Calculations on the (110) surface of Co4Zn (space group I4/m) (7.8 Å film) with HSE06 (remark: doubtful: the run may have ended in a false, metastable or unconverged electronic or spin state) yield a mean density of states in a window of roughly ±0.2 eV centred on EF of 0.242 states/eV per atom, a spin polarization P close to the Fermi level of -9.05 % and a highest spin magnetic moment among all atomic sites of 2.103 μB.
With BEEF-vdW, we obtain for the point defect Zn_Cu (next to 3 Ag and 9 Cu) in Cu2Ag3 (space group R-3m) (1 out of 16) a mean density of states in a window of roughly ±0.4 eV centred on EF of 0.291 states/eV per atom.
Calculations on the (010) surface of AgCuAl (space group P21/m) (11.0 Å film) with SOGGA yield a mean density of states in a window of roughly ±0.2 eV centred on EF of 0.266 states/eV per atom.
Calculations on Y3SbO6 (space group R-3) with r2SCAN yield a calculated energy band gap of 2.41 eV.
Calculations on the point defect Cu_Zn in spinel ZnSc2O4 (1 out of 4) with optPBE-vdW yield a substitutional energy of 2.67 eV.
With HSE06, we obtain for the (010) surface of Fe5PtPdNi3 (space group Amm2) (3.6 Å film) a mean density of states in a window of roughly ±0.2 eV centred on EF of 0.302 states/eV per atom and a highest spin magnetic moment among all atomic sites of 3.424 μB.
Calculations on the neutral point defect Fe_Co in PtCo4Fe3 (space group I4/mmm) (relative to the pure elements, supercell of 32 atoms) with MACE-MPA-0 (machine-learned potential) yield a formation energy E_f of -0.02 eV.
With r2SCAN, we obtain for the neutral point defect V_Zn in AlZn2Pd3Zr3 (space group Amm2) (calculated in a cell of 27 atoms) a mean radial shift ⟨Δr⟩ of the defect's first neighbours (negative if inward) of -0.136 angstrom and a largest atomic shift in the host crystal of 0.271 angstrom.
Calculations on the neutral point defect Zn_Pd (next to 4 Pd, 4 Ti and 6 Zn) in Zn3Pd2Ti (space group P4mm) (calculated in a cell of 24 atoms) with r2SCAN yield a mean radial shift ⟨Δr⟩ of the defect's first neighbours (negative if inward) of 0.001 angstrom and a largest atomic shift in the host crystal of 0.060 angstrom.
Calculations on Pd substituting for Ni in HNiOF (space group R3m) (1 in 7) with DSH (remark: doubtful: the run may have ended in a false, metastable or unconverged electronic or spin state) yield a calculated widest gap in the density of states around EF of 6.117 eV, a calculated energy separation between the highest filled and lowest empty states of 6.117 eV and a total spin moment ms of the cell of 10 μB.
With r2SCAN, we obtain for a neutral Zr-on-Al antisite in ScZrTiAl (space group P4/nmm) (32-atom cell, from the pure elements) a formation energy E_f of 1.72 eV.
With rMS-RPBEl, we obtain for the (11-20) ScSe surface (space group P-6m2) (slab thickness = 9.0 Å) a work function of 2.97 eV.
With HSEsol, we obtain for Y substituting for Ba in BaMg2AuAg (space group I4mm) (1 in 5) a mean density of states in a window of roughly ±0.4 eV centred on EF of 0.466 states/eV per atom.
Calculations on the (10-10) Pd6Ge2S surface (space group P-62m) (slab thickness = 12.0 Å) with HSE06 yield a calculated energy band gap of 0.00 eV.
Calculations on the (10-10) Na3Ba3PBi2 surface (space group P-62m) (slab thickness = 21.7 Å) with r2SCAN+SOC (remark: doubtful: it includes the strain energy of another functional's geometry) yield a specific surface energy of 0.60 J/m².
With r2SCAN, we obtain for the point defect N_C (site 1 of 6) in NbHf4TiC6 (space group P3m1) (1 out of 24) a mean density of states in a window of roughly ±0.4 eV centred on EF of 0.179 states/eV per atom.
With PET-OMat-S (machine-learned potential), we obtain for Pt substituting for Ru (4-fold site) in Y3Ru3Ga8 (space group C2/m) (1 in 6) a substitutional energy of -1.19 eV.
Calculations on the point defect Zn_Sn (6-fold site) in Sn4PdIr2 (space group R-3m) (1 out of 16) with PBEsol yield a substitutional energy of 1.12 eV.
Calculations on the (100) surface of CdSnZn2Te4 (space group C2/m) (13.7 Å film) with PBEsol yield a work function of 4.50 eV.
Calculations on Hf2TiGe2 (space group P4/mbm) with HISS yield a calculated energy band gap of 0.00 eV.
With PBEsol+DMFT, we obtain for the neutral point defect V_Cu in SnCu6O8 (space group Fm-3m) (calculated in a cell of 30 atoms) a maximum dynamically screened moment of a d shell in the paramagnetic state of 0.740 μB and a largest instantaneous d-shell magnetic moment of 0.930 μB.
Calculations on the neutral point defect Zr_Al in Al4Ta2Zr (space group I4/mmm) (relative to the pure elements, supercell of 28 atoms) with OFR2 (remark: doubtful: it includes the strain energy of another functional's geometry) yield a formation energy E_f of 1.69 eV.
With HSE06, we obtain for the (0 1 0) ordered In0.25Al0.75As0.25Sb0.75 surface (space group Cm) (slab thickness = 4.3 Å) a calculated smallest valence-to-conduction band gap at the same k-point of 2.251 eV.
Calculations on the (1 1 0) Rh2HfLa surface (space group P4/mmm) (slab thickness = 6.9 Å) with PBEsol yield a calculated energy band gap of 0.00 eV.
Calculations on the point defect Pb_Ge in PdBaGeSi2 (space group I4mm) (1 out of 5) with PBEsol yield a substitutional energy of 0.69 eV.
With r2SCAN+SOC, we obtain for the neutral point defect Nb_W (site 2 of 2) in MoW2NbSe8 (space group Cm) (relative to the pure elements, supercell of 24 atoms) (remark: doubtful: it includes the strain energy of another functional's geometry) a formation energy E_f of -1.11 eV.
With N12, we obtain for the (10-10) In2CuNi2 surface (space group P-3m1) (slab thickness = 7.1 Å) (remark: doubtful: it includes the strain energy of another functional's geometry) a specific surface energy of 1.51 J/m².
With r2SCAN+SOC, we obtain for the point defect Ca_Ba (16-fold site) in Al6Ba5 (space group P-6m2) (1 out of 15) a mean density of states in a window of roughly ±0.4 eV centred on EF of 0.638 states/eV per atom.
With optB88-vdW, we obtain for the (0 1 0) Al3TaTi2 surface (space group Cmmm) (slab thickness = 5.9 Å) (remark: doubtful: it includes the strain energy of another functional's geometry) a specific surface energy of 1.72 J/m².
Calculations on PdPt3CaB (space group P6/mmm) with r2SCAN yield a mean density of states in a window of roughly ±0.4 eV centred on EF of 0.407 states/eV per atom.
With OFR2, we obtain for fcc Au (remark: doubtful) a mean density of states in a window of roughly ±0.4 eV centred on EF of 0.356 states/eV per atom.
Calculations on RuV3Nb2 (space group Cmmm) with r2SCAN (remark: doubtful: two programs disagree under PBEsol) yield an index of refraction at 589 nm of 3.265 and an absorption index k at 589 nm of 4.276.